Task: estimate the r2SCAN+U result for Li3FeIrO5 (P-1).
Answer: Θ_CW 38 K

Q: What does r2SCAN+U give for Cs2FeO4 (cesium ferrate) (Pnma) (remark: Some of its fitted couplings may be false, so none of these values can be relied on)?
A: The Θ_CW is -0.60 K.
In the lab, it shows a Curie-Weiss temperature of -25 K.

Task: estimate the r²SCAN result for Cd1 F8 Ir1 Li2 (Cmmm).
Answer: Θ_CW 0.46 K

Q: What does r²SCAN give for MgCo6P4 (P-6m2)?
A: The Θ_CW is 85 K.

Task: estimate the r²SCAN result for Ga1 Ir1 Mn1 V1 (I-4m2).
Answer: Θ_CW -1860 K

Q: What does r²SCAN give for Ca2 Cu1 Ir1 O6 (P-1)?
A: The Θ_CW is -121 K and the fastest spin-wave speed is 15 km s⁻¹.

Q: What does r²SCAN give for LiGdS2 (R-3m)?
A: The Θ_CW is -10 K.

Q: What does r2SCAN+U give for Cr1 F8 Sr2 (C2/m)?
A: The Θ_CW is -0.96 K.

Q: What does r2SCAN+U give for Ca1 Mn4 O8 (C2/m)?
A: The Θ_CW is 84 K.

Q: What does r²SCAN give for Ca1 Fe1 O1 S1 (P63mc)?
A: The Θ_CW is -268 K.

Q: What does r2SCAN+U give for F10 Mn1 Sr4 (I4/m)?
A: The Θ_CW is -0.26 K.

Task: estimate the r2SCAN+rVV10 result for Gd2CBr2 (P-3m1).
Answer: Θ_CW 23 K

Q: What does r2SCAN+U give for BaCoCr2O8 (C2/m)?
A: The Θ_CW is 6.0 K.

Q: What does r²SCAN give for A15 Ti3Ir (Pm-3n)?
A: The Θ_CW is 98 K.

Task: estimate the r2SCAN+rVV10 result for Ag2 F8 Ge1 (C2/m).
Answer: Θ_CW -40 K

Task: estimate the r2SCAN+U result for Cs2 F6 Na1 Ni1 (C2/m).
Answer: Θ_CW -0.12 K